At the r²SCAN+rVV10 level, a loss peak (mostly the C-H stretch of CH bonded to two C and Ru) in the infrared difference spectrum (after less before, reacting groups only, field normal to the surface, 20 cm-1 line width) of the step O-H* + O-Ru(C5H5)* → (O)2Ru* + CpH (earlier: RuCp2 binds at O-H and loses Cp as CpH) on OH-terminated amorphous SiO₂ (4.1 OH nm⁻²) (simulation cell of 1.5 nm²) (remark: such values missed their lab check in r2SCAN+rVV10; one small patch, and a learned potential made the glass; the product may have lower forms) shows a harmonic vibrational wavenumber ν̃ of 3205 1/cm.